Relaxed structures from a DFT study of the gas-phase protolysis Al(CH3O)2F + CH3OH → Al(CH3O)3 + HF

They can include metastable forms and fragments. Learned potentials proposed many of the starting structures.

A free molecule (1 Al, 2 C, 1 F, 6 H and 2 O atoms, singlet), relaxed in ωB97X-D3(BJ):
12
pbc="F F F"
Al -0.245 0.168 -0.98
C -0.416 -2.477 -0.046
H 0.311 -3.243 -0.364
H -1.391 -2.972 0.104
H -0.084 -2.065 0.924
O -0.531 -1.481 -1.039
C 0.575 2.247 0.753
H 0.443 2.923 -0.11
H 1.622 2.323 1.093
H -0.076 2.6 1.571
O 0.268 0.907 0.436
F -0.476 1.07 -2.342

The reactants' complex (1 Al, 3 C, 1 F, 10 H and 3 O atoms, singlet), relaxed in ωB97X-D3(BJ):
18
pbc="F F F"
Al -0.337 0.108 -0.079
C -1.901 -2.176 0.469
H -1.725 -3.261 0.36
H -2.944 -1.974 0.165
H -1.801 -1.924 1.541
O -0.991 -1.459 -0.327
C 0.114 1.827 2.108
H -0.199 2.637 1.422
H 1.152 2.036 2.428
H -0.527 1.882 3.006
O 0.023 0.557 1.519
F -0.808 1.368 -1.082
C 1.805 0.373 -2.109
H 2.002 1.37 -1.699
H 2.744 -0.083 -2.454
H 1.077 0.455 -2.927
O 1.265 -0.417 -1.028
H 1.051 -1.32 -1.313
